Simulation summary

| Crystal | Symmetry | Case | Functional | Remark | Principal ²⁷Al hyperfine value (smallest in size) [MHz] | Principal ²⁷Al hyperfine value (middle in size) [MHz] | Principal ²⁷Al hyperfine value (largest in size) [MHz] |
|---|---|---|---|---|---|---|---|
| α-Al2O3 | R-3c | Cl on O's site next to a vacancy of Al, charge +1, spin 1/2, about C1 symmetry, nucleus: Al with 5 O at 1.77 to 2.05 Å and 1 Cl at 2.57 Å, 4.8 Å from the atom with the most spin | HSE06 hybrid DFT | the ground state is unsure; the isotropic part lacks core polarization | -3.74 | -5.79 | -5.93 |
| wurtzite AlN | P6$_3$mc | H interstitial complexed with the N self-interstitial, charge +1, spin 1/2, about C1 symmetry, nucleus: Al with 4 N at 1.84 to 1.93 Å, 2.73 Å from the atom with the most spin | HSE06 hybrid DFT | the isotropic part lacks core polarization | 28.5 | 28.6 | 46.0 |